A C atom (in C2H6N; bonded to 3 H and N; one of 2 alike) of reacted ZrCp(NMe2)3 (split into C9H17N2Zr (on O) and C2H6N (on Si)) on surface of dried amorphous SiO2, with exposed Si atoms under strain and 1.4 free OH per square nanometre (coverage 0.69 per nm²) was studied in r2SCAN on r2SCAN+rVV10 geometries (remark: one small patch, and a learned potential made the glass; the surface is metastable, as it has a lower form; other products may be lower), where its ground-state q_Bader(C) equals 0.37 e, its net Bader charge of the core-ionized carbon atom, core-hole charge included equals -0.76 e, its adsorbate Bader electron gain in the core-hole state (overstates charge transfer) equals 0.10 and its spread of the C 1s initial-state shifts across like atoms (highest minus lowest) equals 0.22 eV. CH2C* dissociation to CHC* + H* on the IrAl(110) surface exposing both Al and Ir was studied in harmonic transition-state theory on optB88-vdW//rev-vdW-DF2 (remark: the same calculation in rev-vdW-DF2 missed its lab check on barriers), where its log10 k_fwd (s⁻¹) at 200 °C equals 2.4, its log10 k_fwd (s⁻¹) at 300 °C equals 4.4, its log10 k_fwd (s⁻¹) at 400 °C equals 5.7 and its log10 of the reverse rate constant in s⁻¹ at 300 °C, per site at unit coverages equals 3.2. Within r2SCAN with a full core hole, an O atom (neighbours In at 2.07 Å (which has 4 O), In at 2.15 Å (6 O), In at 2.20 Å (6 O); 2.83 Å from the defect) at an O vacancy (charge 0; the missing O was bonded to 2 In and 1 Ga; nearest metals Ga at 1.6 Å, In at 2.0 Å, In at 2.2 Å, Ga at 3.0 Å and In at 3.5 Å) in amorphous In-Ga oxide (In:Ga = 3:1) (1 eV broadening, energy scale calibrated to ZnO's measured peak) (remark: such values missed their lab check; a learned potential made the glass) is found to have a leading-edge position of the O K-edge XAS at σ_abs = 0.25 Mb of 531.04 eV, an E_centroid (O K-edge XAS, 528–548 eV) of 538.14 eV, a position of the 1st of 3 absorption peaks at the O K edge of 532.8 eV, an O K-edge photoabsorption peak location (no. 2 of 3) of 539.5 eV and an energy of the 3rd of 3 peaks in the O K-edge XAS spectrum of 543.9 eV. the sublimation Zn2(C10H12NO)2(Et)2(s) → Zn2(C10H12NO)2(Et)2(g) (C10H12NO has SMILES CC(C)N=c1cccccc1[O-]) (molecular crystal, space group P-1, 1 formula unit per primitive cell) was studied in PBE0-D4//rev-vdW-DF2 (remark: the same calculation in rev-vdW-DF2 missed its lab check on differences between like compounds), where its static sublimation energy without vibrational contributions equals 163.5 kJ/mol, its ΔH_subl at 298 K (est., static energy less 2RT) equals 158.5 kJ/mol and its D4 vdW part of the vibrationless sublimation energy equals 179.0 kJ/mol. A freestanding 0.77 nm (100) film of NiSi (nickel monosilicide) (space group Pnma, No. 62) (12 atomic layers, both faces Si-terminated and cut 0.87 Å above the next Ni layer, with 5.4 F atoms/nm² adsorbed in an ordered layer on the top face) was studied in r2SCAN meta-GGA (remark: this method missed its lab check on elements' work functions), where its work function Φ averaged over both faces equals 5.45 eV. Within DFT (PBEsol), Si on Mo's site at the ⟨100⟩ edge dislocation in Mo (space group Im-3m) (Burgers vector ⟨100⟩, line along ⟨011⟩, glide plane (011), one defect per 8.9 Å of line) is found to have a nearest-neighbor distance of Si in the bulk of 2.71 angstrom and a Löwdin atomic charge on Si (bulk) of -0.33 e. the vapor-phase oxidative addition (OA) step RhCl(PF3)2 + CH4 → RhH(CH3)Cl(PF3)2 was studied in PBE0-D3(BJ)//ωB97X-D3(BJ) (remark: the same calculation in ωB97M-V missed its lab check on transition metals' reaction enthalpies), where its ΔrH(298 K) equals 40.0 kJ/mol. Within harmonic transition-state theory on optB88-vdW//rev-vdW-DF2, the reaction Ti(CH2)* → Ti* + CH2* on Si-terminated C49-TiSi2(021) (axes a < c < b) (remark: the same calculation in rev-vdW-DF2 missed its lab check on barriers; the saddle has no imaginary mode on a rigid slab; an earlier saddle may be higher) is found to have a log10 k_fwd (s⁻¹) at 200 °C of 9.7, a log10 k_fwd (s⁻¹) at 300 °C of 10.3, a log10 k_fwd (s⁻¹) at 400 °C of 10.7 and a log10 of the reverse rate constant in s⁻¹ at 300 °C, per site at unit coverages of 10.0. Within r2SCAN+rVV10//rev-vdW-DF2, the reaction Al(N(CH3)2)2F* → Al(N(CH3)2)2* + F* on Al-terminated γ-TiAl(110) (remark: this method puts whole depositions too far uphill; the slab's lower magnetic state isn't used) is found to have a reaction energy E_rxn, non-interacting separate adsorbates of 0.60 eV. The metal atom (of those within 4 Å) whose 1s level changes most at an O vacancy (charge +2) in a-InGaZnO4 at a low density of 5.53 g/cm³ was studied in LAK ΔSCF on r2SCAN geometries (remark: not checked against measurements; a learned potential made the glass; without the cell's charged background, about 0.2 eV higher per unit of positive charge; some sites include a lasting rearrangement of the glass), where its average Ga 2p binding energy shift for 10 sites occupied by Ga, with respect to the Ga average in the defect-free film equals 0.53 eV, its lowest Ga 2p chemical shift from the mean gallium binding energy in the defect-free film (10 sites where the atom is gallium) equals 0.05 eV, its Ga 2p core-level binding energy shift relative to the Ga average in the defect-free film (maximum over 10 sites where the atom is Ga) equals 0.96 eV, its average In 3d binding energy shift for 14 sites occupied by In, with respect to the In average in the defect-free film equals 0.49 eV, its lowest In 3d chemical shift from the mean indium binding energy in the defect-free film (14 sites where the atom is indium) equals 0.09 eV and its In 3d core-level binding energy shift relative to the In average in the defect-free film (maximum over 14 sites where the atom is In) equals 0.83 eV. Ni3AuSi6 (space group R-3m) (r2SCAN structure) was studied in LAK, where its average Fermi velocity equals 10.1 ×10⁵ m/s. Within rev-vdW-DF2//r2SCAN+rVV10, the etch step (*N)3SiF + HF(g) + NH3(g) → (*N)2SiF2 + *NH + NH3(g) (HF breaking the Si-N back bond, with NH3 as the proton's relay) on amorphous Si3N4 with 4.3 NH2 and 4.3 NH per nm² (at the Si that starts bonded to F at 1.60, N at 1.73, N at 1.76 and N at 1.78 Å, whose 1.73 Å bond breaks, 1.16 nm² cell) (remark: not checked against measurements; its edge-sharing tetrahedra may be unusually reactive; one patch of a glass that a learned potential made; one site of one small amorphous model; other bonds change too; the surface is metastable, as it has a lower form) is found to have a reaction energy from separated reactants to separated products of -0.25 eV and an energy of reaction from infinitely separated reactants to surface-bound products prior to desorption of -0.68 eV.